{"compound": "ilmenite-type MnNiO₃", "space_group": "R-3, No. 148", "experimental value": "saturation moment per atom = 0.152 μB (0 K)", "method": "vdW-DF-cx", "magnetization M [μB/atom]": 0.20}
{"compound": "BiAsTe2S", "space_group": "P2/m", "method": "rVV10", "VRH shear modulus G [GPa]": 19.67, "Young's modulus E in the Hill approximation [GPa]": 49.58, "VRH Poisson's ratio": 0.261}
{"compound": "orthorhombic WInO₄", "space_group": "Cmmm, No. 65", "system": "(001) plane strained biaxially by +3%", "method": "HSE06", "lowest ω_opt(Γ) (< 0 if imaginary) [cm-1]": 107.0}
{"compound": "Ag3BiTe4", "space_group": "I-42m", "method": "TM", "density of states within about 0.2 eV of the Fermi energy [states/eV per atom]": 0.566}
{"compound": "orthorhombic TiMoSi", "space_group": "Fmmm, No. 69", "method": "PBEsol", "longitudinal wave speed cL in a polycrystal [km s⁻¹]": 7.405, "shear sound speed (polycrystalline) [km s⁻¹]": 4.238, "elastic-constant Debye temperature TD [K]": 574.2}
{"compound": "tetragonal Rb₂AuH₅", "space_group": "I4mm, No. 107", "method": "MGGAC", "calculated bandgap energy [eV]": 2.15}
{"compound": "orthorhombic Ba₂Ag₂Al", "space_group": "Immm, No. 71", "method": "rVV10", "ΔEf [eV atom⁻¹]": -0.28}
{"compound": "stannite Cu2HgGeS4", "space_group": "I-42m", "experimental value": "Cu2HgGeS4 (high-temperature orthorhombic, Pmn21): band gap = 1.6 eV", "method": "v2-sregTM", "calculated bandgap energy [eV]": 0.22}
{"compound": "Nb2W3Mo4", "space_group": "P-3m1", "system": "-1% biaxial strain in the (0001) plane", "method": "HISS", "volume [Å^3/atom]": 15.8}
{"compound": "cubic Ni₆In₂N", "space_group": "Fm-3m, No. 225", "method": "PET-OMat-S (machine-learned potential)", "ΔEf [eV atom⁻¹]": -0.12}
{"compound": "orthorhombic HfTiCN", "space_group": "Pmma, No. 51", "method": "HISS", "calculated bandgap energy [eV]": 0.00}
{"compound": "MgNb2O6", "space_group": "C2/m", "method": "HSE06", "remark": "doubtful", "average electron effective mass [m0]": 1.58}
{"compound": "tetragonal K₂CdGeO₄", "space_group": "I-4, No. 82", "method": "SevenNet-l3i5 (machine-learned potential)", "c44 [GPa]": 26.02, "VRH Poisson's ratio": 0.356, "longitudinal wave speed cL in a polycrystal [km s⁻¹]": 4.069, "shear sound speed (polycrystalline) [km s⁻¹]": 1.926, "elastic-constant Debye temperature TD [K]": 248.1}
{"compound": "trigonal HfZr₄WN₆", "space_group": "P3m1, No. 156", "method": "PET-MAD-S 1.6 (machine-learned potential)", "ΔEf [eV atom⁻¹]": -1.63}
{"compound": "Ba2PdPtGe6", "space_group": "Amm2", "method": "MACE-MPA-0 (machine-learned potential)", "lowest ω_opt(Γ) (< 0 if imaginary) [cm-1]": 69.44}
{"compound": "rhombohedral Mg₂B", "space_group": "R-3m, No. 166", "method": "r2SCAN", "c-axis resistivity–mean free path product [10⁻¹⁶ Ω m²]": 16.25}
{"compound": "BaBeGeO4", "space_group": "Cm", "system": "on the lattice of BaBeSiO4", "method": "PBEsol", "calculated bandgap energy [eV]": 4.17}
{"compound": "trigonal InGaAlAs₃", "space_group": "P3m1, No. 156", "method": "r2SCAN", "ΔEf [eV atom⁻¹]": -0.47}
{"compound": "tetragonal ZrTaTi₂Ge₂", "space_group": "P4mm, No. 99", "method": "PBEsol", "lowest ω_opt(Γ) (< 0 if imaginary) [cm-1]": 103.0}
{"compound": "hexagonal V₄GaC₂P", "space_group": "P-6m2, No. 187", "method": "r2SCAN+D3(BJ)-ATM", "ΔEf [eV atom⁻¹]": -0.73}
{"compound": "ZrVAs", "space_group": "I4/mmm", "method": "HSE06", "density of states within about 0.2 eV of the Fermi energy [states/eV per atom]": 0.398}
{"compound": "trigonal BaFeSeO₆", "space_group": "P312, No. 149", "method": "PBE0", "highest spin magnetic moment among all atomic sites [Bohr magnetons]": 1.903}
{"compound": "La6N4SeS", "space_group": "C2/m", "method": "MACE-MPA-0 (machine-learned potential)", "volume [Å^3/atom]": 21.2}
{"compound": "monoclinic GeSi₂", "space_group": "P2/m, No. 10", "method": "r2SCAN", "remark": "without LO-TO splitting", "highest-frequency Γ mode without LO–TO splitting [cm-1]": 498}
{"compound": "cubic V₃PtN", "space_group": "Pm-3m, No. 221", "method": "PBEsol", "remark": "without LO-TO splitting", "highest-frequency Γ mode without LO–TO splitting [cm-1]": 729}
{"compound": "tetragonal Sc₂TiZnN", "space_group": "P4/mmm, No. 123", "method": "PBEsol+DMFT", "largest persistent d-electron local moment in the paramagnet [Bohr magnetons]": 0.196, "largest unscreened (instantaneous) d-shell local moment [Bohr magnetons]": 1.622, "effective mass enhancement": 1.159}
{"compound": "K2InBr5", "space_group": "C2", "method": "r2SCAN", "calculated Eg^dir [eV]": 3.362}
{"compound": "SrBeAsH", "space_group": "P3m1", "method": "r2SCAN", "ΔEf [eV atom⁻¹]": -0.86}
{"compound": "cubic Co₃PtMn₄", "space_group": "Im-3m, No. 229", "method": "PBEsol", "volume [Å^3/atom]": 12.1}
{"compound": "orthorhombic La₂AgCu", "space_group": "Amm2, No. 38", "method": "AM05", "remark": "doubtful: it includes the strain energy of another functional's geometry", "ΔEf [eV atom⁻¹]": -0.10}
{"compound": "rhombohedral CaCdSe₂", "space_group": "R-3m, No. 166", "method": "HSE06", "calculated Eg^dir [eV]": 2.624}
{"compound": "hexagonal KLuO₂", "space_group": "P6₃/mmc, No. 194", "method": "HSE06", "ΔEf [eV atom⁻¹]": -2.83}